Simulation summary

Sr3TiGe2O9 (P-3m1) was studied in r2SCAN, where its hole mass (in the ab plane) equals 1.8 m_e and its hole mass (along c) equals 1.8 m_e. orthorhombic Ra2MgP2 (radium magnesium phosphide) (Cmc21, orthorhombic) was studied in r²SCAN+rVV10, where its hole mass (along a) equals 0.36 m_e, its hole mass (along c) equals 1.6 m_e and its hole mass (along b) equals 1.7 m_e. triclinic Sr2CrN3 (strontium chromium nitride) (P-1, triclinic) was studied in r2SCAN, where its hole mass (at 30° from the normal to the ab plane) equals 2.2 m_e, its hole mass (at 31° from the normal to the bc plane) equals 6.2 m_e and its hole mass (at 30° from b) equals 8.3 m_e. monoclinic Cs2PdPu3O12 (cesium palladium plutonium oxide) (C2/m, monoclinic) was studied in r2SCAN, where its hole mass (along a) equals 0.14 m_e, its hole mass (along b) equals 0.60 m_e and its hole mass (normal to the ab plane) equals 18 m_e. CuCdVO4 (Cmcm) was studied in r2SCAN, where its hole mass (along b) equals 1.6 m_e, its hole mass (along c) equals 1.7 m_e and its hole mass (along a) equals 4.0 m_e. orthorhombic KIn2Sn2Br7 (potassium indium tin bromide) (Imm2, orthorhombic) was studied in r²SCAN+rVV10, where its hole mass (along a) equals 0.17 m_e and its hole mass (along c) equals 5.4 m_e. Within r²SCAN+rVV10, monoclinic C18H24N6NiS4 (C2, monoclinic) is found to have a hole mass (along a) of 33 m_e. Within r²SCAN+rVV10, orthorhombic Na2CuMgBr5 (sodium copper magnesium bromide) (Cmc21, orthorhombic) is found to have a hole mass (along a) of 1.6 m_e and a hole mass (along c) of 4.4 m_e.